| Compound | Symmetry | Case | Theory | Remark | Maximum zone-center phonon frequency (no LO-TO splitting) [cm-1] |
|---|---|---|---|---|---|
| Ga5AlP4Sb2 | Pmm2 | -0.75% biaxial strain in the (001) plane | HSE06 | without LO-TO splitting | 422 |